First-principles data

r²SCAN gives an O atom (bonded to 2 In, 1 Ga and 1 Zn; 3.28 Å from the defect) at interstitial H (charge -1; as a hydroxyl; nearest metals Zn at 2.4 Å, Zn at 2.6 Å, In at 2.8 Å, Zn at 3.2 Å and In at 3.3 Å) in a-InGaZnO₄ at a low density of 5.53 g/cm³ (remark: not checked against measurements; a learned potential made the glass; metals trap two of the electrons, and in HSE06 such forms are almost never as stable as charge +1; without the cell's charged background, about 0.2 eV higher per unit of positive charge; with the core hole its sign may differ) an O 1s binding energy shift in the initial-state approximation, relative to the O mean in the pristine film of 0.34 eV and a ΔE_B(O 1s, initial state) with respect to the same site in the defect-free cell of 0.16 eV.
r²SCAN gives an O atom (bonded to 1 In and 3 Zn; 3.12 Å from the defect) at an O vacancy holding one H (charge +1; as H on metal; the missing O was bonded to 1 In and 3 Zn; nearest metals Zn at 1.9 Å, Zn at 1.9 Å, Zn at 2.5 Å, In at 2.7 Å and In at 3.3 Å) in amorphous oxide of In and Zn in the atomic ratio 1:3 (remark: not checked against measurements; a learned potential made the glass; the structure isn't a minimum in HSE06; without the cell's charged background, about 0.2 eV higher per unit of positive charge; with the core hole its sign may differ) an O 1s binding energy shift in the initial-state approximation, relative to the O mean in the pristine film of -0.20 eV and a ΔE_B(O 1s, initial state) with respect to the same site in the defect-free cell of -0.05 eV.
r²SCAN predicts that an O atom (bonded to 3 In and 1 Zn; 3.46 Å from the defect) at an O vacancy holding two H (charge +2; as one H on metal and a hydroxyl; the missing O was bonded to 1 In, 1 Ga and 1 Zn; nearest metals Zn at 1.7 Å, Ga at 2.0 Å, In at 2.8 Å, Zn at 3.3 Å and Zn at 3.3 Å) in amorphous InGaZnO_x (In/Ga/Zn molar ratio 5/1/6) (remark: not checked against measurements; a learned potential made the glass; without the cell's charged background, about 0.2 eV higher per unit of positive charge; with the core hole its sign may differ) has an O 1s binding energy shift in the initial-state approximation, relative to the O mean in the pristine film of 0.10 eV and a ΔE_B(O 1s, initial state) with respect to the same site in the defect-free cell of 0.03 eV.
r²SCAN gives an O atom (bonded to 4 In; 3.95 Å from the defect) at an O vacancy (charge 0; the missing O was bonded to 2 In and 1 Ga; nearest metals In at 1.6 Å, In at 1.8 Å, Ga at 2.2 Å, Ga at 3.6 Å and Ga at 3.7 Å) in amorphous oxide of In and Ga in the atomic ratio 1:1 (remark: not checked against measurements; a learned potential made the glass; with the core hole its sign may differ) an O 1s binding energy shift in the initial-state approximation, relative to the O mean in the pristine film of -0.15 eV and a ΔE_B(O 1s, initial state) with respect to the same site in the defect-free cell of -0.19 eV.
r²SCAN gives an O atom (bonded to 3 In and 1 Ga; to 2 In and 1 Ga without the defect; 2.52 Å from the defect) at interstitial H (charge -1; as H on metal; nearest metals In at 1.9 Å, In at 2.0 Å, Zn at 2.5 Å, Ga at 2.7 Å and Zn at 3.1 Å) in amorphous InGaZnO_x (In/Ga/Zn molar ratio 2/2/1) (remark: not checked against measurements; a learned potential made the glass; usually not the lowest form at this charge; includes a lasting rearrangement of the glass; without the cell's charged background, about 0.2 eV higher per unit of positive charge; with the core hole its sign may differ) an O 1s binding energy shift in the initial-state approximation, relative to the O mean in the pristine film of 0.05 eV and a ΔE_B(O 1s, initial state) with respect to the same site in the defect-free cell of 0.23 eV.
r²SCAN predicts that an O atom (bonded to 3 In; 2.58 Å from the defect) at interstitial H (charge -1; as H on metal; nearest metals In at 1.8 Å, In at 2.2 Å, In at 2.5 Å, In at 3.0 Å and In at 3.1 Å) in amorphous oxide of In and Ga in the atomic ratio 3:1 (remark: not checked against measurements; a learned potential made the glass; usually not the lowest form at this charge; without the cell's charged background, about 0.2 eV higher per unit of positive charge; with the core hole its sign may differ) has an O 1s binding energy shift in the initial-state approximation, relative to the O mean in the pristine film of -0.67 eV and a ΔE_B(O 1s, initial state) with respect to the same site in the defect-free cell of -0.11 eV.
r²SCAN gives an O atom (bonded to 3 In; 3.71 Å from the defect) at an O vacancy (charge 0; the missing O was bonded to 3 In; nearest metals In at 1.8 Å, In at 1.8 Å, In at 3.0 Å, In at 3.2 Å and In at 3.5 Å) in amorphous InGaZnO_x (In/Ga/Zn molar ratio 10/1/1) (remark: not checked against measurements; a learned potential made the glass; with the core hole its sign may differ) an O 1s binding energy shift in the initial-state approximation, relative to the O mean in the pristine film of -0.04 eV and a ΔE_B(O 1s, initial state) with respect to the same site in the defect-free cell of -0.15 eV.
r²SCAN gives an O atom (bonded to 1 In, 1 Ga and 2 Zn; 2.99 Å from the defect) at an O vacancy holding one H (charge +1; as H on metal; the missing O was bonded to 2 In and 2 Zn; nearest metals Zn at 1.9 Å, In at 2.1 Å, In at 2.9 Å, Zn at 3.1 Å and Ga at 3.1 Å) in amorphous InGaZnO_x (In/Ga/Zn molar ratio 3/1/2) (remark: not checked against measurements; a learned potential made the glass; without the cell's charged background, about 0.2 eV higher per unit of positive charge; with the core hole its sign may differ) an O 1s binding energy shift in the initial-state approximation, relative to the O mean in the pristine film of 0.65 eV and a ΔE_B(O 1s, initial state) with respect to the same site in the defect-free cell of 0.14 eV.
r²SCAN gives an O atom (bonded to 2 In and 1 Ga; 3.84 Å from the defect) at interstitial H (charge -1; as a hydroxyl; nearest metals Zn at 2.7 Å, Ga at 2.7 Å, Zn at 2.7 Å, In at 2.8 Å and In at 3.0 Å) in amorphous InGaZnO_x (In/Ga/Zn molar ratio 4/2/3) (remark: not checked against measurements; a learned potential made the glass; metals trap two of the electrons, and in HSE06 such forms are almost never as stable as charge +1; includes a lasting rearrangement of the glass; without the cell's charged background, about 0.2 eV higher per unit of positive charge; with the core hole its sign may differ) an O 1s binding energy shift in the initial-state approximation, relative to the O mean in the pristine film of 0.12 eV and a ΔE_B(O 1s, initial state) with respect to the same site in the defect-free cell of -0.06 eV.
r²SCAN predicts that an O atom (bonded to 2 Ga and 2 Zn; 2.60 Å from the defect) at an O vacancy holding two H (charge +2; as one H on metal and a hydroxyl; the missing O was bonded to 1 Ga and 3 Zn; nearest metals Ga at 1.7 Å, Zn at 2.0 Å, Zn at 2.1 Å, Zn at 2.4 Å and Ga at 3.3 Å) in amorphous In-Ga-Zn oxide (In:Ga:Zn = 1:3:6) (remark: not checked against measurements; a learned potential made the glass; includes a lasting rearrangement of the glass; without the cell's charged background, about 0.2 eV higher per unit of positive charge; with the core hole its sign may differ) has an O 1s binding energy shift in the initial-state approximation, relative to the O mean in the pristine film of 0.31 eV and a ΔE_B(O 1s, initial state) with respect to the same site in the defect-free cell of 0.07 eV.
r²SCAN predicts that an O atom (bonded to 3 In; 2.84 Å from the defect) at interstitial H (charge -1; as H on metal; nearest metals Ga at 1.5 Å, In at 2.3 Å, In at 2.9 Å, In at 3.1 Å and In at 3.3 Å) in amorphous In-Ga-Zn oxide (In:Ga:Zn = 2:1:1) (remark: not checked against measurements; a learned potential made the glass; usually not the lowest form at this charge; includes a lasting rearrangement of the glass; without the cell's charged background, about 0.2 eV higher per unit of positive charge; with the core hole its sign may differ) has an O 1s binding energy shift in the initial-state approximation, relative to the O mean in the pristine film of -0.33 eV and a ΔE_B(O 1s, initial state) with respect to the same site in the defect-free cell of -0.17 eV.
r²SCAN gives an O atom (bonded to 3 In; 3.00 Å from the defect) at an O vacancy holding one H (charge -1; as H on metal; the missing O was bonded to 2 In and 1 Zn; nearest metals In at 1.6 Å, In at 2.1 Å, In at 2.2 Å, Zn at 2.6 Å and Zn at 3.1 Å) in amorphous InGaZnO_x (In/Ga/Zn molar ratio 3/1/1) (remark: not checked against measurements; a learned potential made the glass; it may ionize in a larger cell; metals trap two of the electrons, and in HSE06 such forms are almost never as stable as charge +1; without the cell's charged background, about 0.2 eV higher per unit of positive charge; with the core hole its sign may differ) an O 1s binding energy shift in the initial-state approximation, relative to the O mean in the pristine film of -0.44 eV and a ΔE_B(O 1s, initial state) with respect to the same site in the defect-free cell of 0.08 eV.
r²SCAN gives an O atom (bonded to 1 In, 1 Ga and 1 Zn; 2.77 Å from the defect) at an O vacancy holding two H (charge +2; as one H on metal and a hydroxyl; the missing O was bonded to 2 Ga and 1 Zn; nearest metals Ga at 1.7 Å, Zn at 1.9 Å, Ga at 2.5 Å, Ga at 3.1 Å and In at 3.5 Å) in amorphous In-Ga-Zn oxide (In:Ga:Zn = 1:3:2) (remark: not checked against measurements; a learned potential made the glass; without the cell's charged background, about 0.2 eV higher per unit of positive charge; with the core hole its sign may differ) an O 1s binding energy shift in the initial-state approximation, relative to the O mean in the pristine film of -0.01 eV and a ΔE_B(O 1s, initial state) with respect to the same site in the defect-free cell of 0.05 eV.
r²SCAN predicts that an O atom (bonded to 2 In, 1 Ga and 1 Zn; 3.06 Å from the defect) at an O vacancy (charge +2; the missing O was bonded to 1 In, 1 Ga and 2 Zn; nearest metals Zn at 2.1 Å, Zn at 2.1 Å, In at 2.4 Å, Ga at 2.6 Å and In at 3.0 Å) in amorphous InGaZnO_x (In/Ga/Zn molar ratio 2/1/3) (remark: not checked against measurements; a learned potential made the glass; without the cell's charged background, about 0.2 eV higher per unit of positive charge; with the core hole its sign may differ) has an O 1s binding energy shift in the initial-state approximation, relative to the O mean in the pristine film of -0.03 eV and a ΔE_B(O 1s, initial state) with respect to the same site in the defect-free cell of -0.07 eV.
r²SCAN predicts that an O atom (bonded to 4 In; to 3 In and 1 Zn without the defect; 2.55 Å from the defect) at interstitial H (charge -1; as H on metal; nearest metals Zn at 1.7 Å, In at 2.1 Å, Ga at 2.2 Å, In at 3.2 Å and In at 3.7 Å) in amorphous InGaZnO_x (In/Ga/Zn molar ratio 4/1/1) (remark: not checked against measurements; a learned potential made the glass; usually not the lowest form at this charge; includes a lasting rearrangement of the glass; without the cell's charged background, about 0.2 eV higher per unit of positive charge; with the core hole its sign may differ) has an O 1s binding energy shift in the initial-state approximation, relative to the O mean in the pristine film of -0.30 eV and a ΔE_B(O 1s, initial state) with respect to the same site in the defect-free cell of -0.20 eV.
r²SCAN gives an O atom (bonded to 3 Ga; to 4 Ga without the defect; 1.72 Å from the defect) at an O vacancy (charge +2; the missing O was bonded to 3 Ga; nearest metals Ga at 2.1 Å, Ga at 2.1 Å, Ga at 2.3 Å, Ga at 2.7 Å and Ga at 3.1 Å) in Ga₂O₃ with an amorphous structure (remark: not checked against measurements; a learned potential made the glass; without the cell's charged background, about 0.2 eV higher per unit of positive charge; with the core hole its sign may differ) an O 1s binding energy shift in the initial-state approximation, relative to the O mean in the pristine film of 0.97 eV and a ΔE_B(O 1s, initial state) with respect to the same site in the defect-free cell of 0.76 eV.